{"formula": "aqueous cleavage of the Si-Si bond of Si(OH)-Si under the dimer of a nine-atom cage cut from Si(100) and capped with H (a cluster model of silicon) by water", "case": "+3 explicit H2O, pure H2O, associative, not the lowest path found", "xc": "ωB97M-V/C-PCM//B3LYP-D4", "remark": "this method missed its lab check", "Gibbs free energy of activation ΔG‡ at 25 °C for the greatest climb from the reactants or any previously reached minimum [kJ mol⁻¹]": 101.7}
{"formula": "tetragonal molybdenum disilicide", "sg": "I4/mmm, tetragonal", "case": "Si lattice sites left vacant at random, 5.8 defects per 100 lattice sites, i.e. 9% of the Si sublattice, static lattice, directionally averaged", "xc": "LDA + Kubo-Greenwood on PBEsol geometries", "remark": "not checked against measurements; the host has few or slow carriers, so it may be off severalfold", "residual electrical resistivity [micro-ohm cm]": 184, "specific residual resistivity of the defects ρ0/c [μΩ cm per % of sites]": 32}
{"formula": "reaction NbCp(CO)4(g) + 16/3 SiH2Cl2(g) → NbSi2(s) + 10/3 SiHCl3(g) + 5/3 CH3CCH(g) + 4 CO(g) + 5/2 H2(g) + 2/3 HCl(g)", "xc": "CCSD(T) with measured sublimation enthalpies and rev-vdW-DF2's formation energy of the solid", "reaction enthalpy at 298 K [eV]": 2.41}
{"formula": "thermal ALD of CuAl2 on Al-terminated θ-CuAl2(001) from [CuCl]3, then AlI3, then H2", "case": "doses: 10 Pa for 2 s then 100 Pa for 10 s then 100 Pa for 10 s, with 5 s purges", "xc": "a mean-field microkinetic model on rev-vdW-DF2 (worse than guessing on published processes)", "remark": "this model missed its lab check; growth from the precursor alone may be false; saturation is unsure, as dense layers rebuild the surface; no growth of CuAl2; that may be false, as this functional puts deposition too far uphill", "net Al gain per ALD cycle at a substrate temperature of 100 °C [atoms/nm²]": 0.00, "net Cu gain per ALD cycle at a substrate temperature of 100 °C [atoms/nm²]": 0.063}